DFT results

rhombohedral TaSi₄C₅ [#160] / PET-OMat-S (machine-learned potential) / V/N: 11 A^3/atom
Ba [Im-3m] / PBEsol+D3(BJ) / D(E) averaged from about 0.4 eV below to about 0.4 eV above E_F: 1.369 states/eV per atom / isotropic shear modulus μ (Hill approximation): 7.12 GPa / E_Hill: 17.15 GPa / C11: 13.63 GPa / C12: 7.67 GPa / C44: 12.60 GPa; vs measured: shear modulus = 4.9 GPa (bcc), Young's modulus = 12.4 GPa (bcc), C11 = 12.6 GPa (single crystal), C12 = 8 GPa (single crystal), C44 = 9.5 GPa (single crystal)
hexagonal In₂SeS [#187] / PET-MAD-S 1.6+D3(BJ) (machine-learned potential) / isotropic shear modulus μ (Hill approximation): 16.26 GPa / E_Hill: 41.48 GPa / C11: 73.63 GPa / C12: 26.73 GPa / C13: 13.72 GPa / C33: 39.27 GPa
rhombohedral CoAg [#166] / DFT-PBEsol / formation energy from the elements: 0.5 eV/atom
GaAlN2 [P3m1], P3m1 order with 33% unlike pairs / SCAN (remark: doubtful: it includes the strain energy of another functional's geometry) / total energy minus that of the P3m1 configuration in which 17% of pairs are unlike: 0.027 meV per atom
trigonal InCuNi [#156] / SevenNet-0 (machine-learned potential) / formation energy from the elements: 0.2 eV/atom
trigonal MoTiN₂ [#156], -3% biaxial strain in the (0001) plane, other dimensions held / PET-OMat-S (machine-learned potential) / E_strained − E_unstrained: 41.25 meV per atom / ⟨σ_∥⟩ (tension positive): -23.93 GPa
trigonal ReZrSnSe₆ [#156] / rev-vdW-DF2 / formation energy from the elements: -0.5 eV/atom